Simulation summary

C dangling bond (backed by three Si) with added OH near the interface of SiO2 on the polar faces of 4H-SiC, in the 4H-SiC, 1.0 Å away from interface 2 with SiO2, C face (000-1) by hybrid DFT (HSE06) (remark: one site in one model; shallow levels aren't counted; a lower structure may be missing) -> stable charge state across the 4H-SiC band gap 0.00 e